Compound & System & Method & Remark & Core-level Ge 3d5/2 binding energy (from the vacuum level of the adsorbate-free surface, calibrated to one measured line) [eV] & Core-level Ge 3d5/2 binding-energy shift (relative to the substrate's own line) [eV] \\
\hline
bare Ge(100) p(2×2) surface with tilted dimers & surface Ge atom (bonded to 3 Ge, and to C of the adsorbate; 0.4 Å below the adsorbate-free surface's top heavy atom) beside reacted AlMe2Cl (split into CH3AlCl (on Ge) and CH3 (on Ge)), surface coverage 0.78 nm⁻² & HSE06 ΔSCF on r²SCAN+rVV10 geometries & its lab check passed, but had no case like this; a 3p hole stands in for the 3d one; other products may be lower & 33.87 & 0.05 \\
(2×1)-reconstructed Si₀.₅Ge₀.₅(100) with each dimer atom capped by a single H & surface Ge atom (bonded to H and 2 Ge, and to Zn of the adsorbate; 0.2 Å above the adsorbate-free surface's top heavy atom) beside reacted ZnEt2 (split into C2H5Zn (on Ge) and C2H5 (on Si)), surface coverage 0.82 nm⁻² & PBEsol ΔSCF on r²SCAN+rVV10 geometries & its lab check passed, but had no case like this; one random arrangement of the alloy; a 3p hole stands in for the 3d one; other products may be lower & 33.66 & -0.02 \\